ordered NiGe0.5Si0.5, (100) thin film, about 9 Å thick, with V for the outermost Ge / DFT-PBEsol / work function 4.21 eV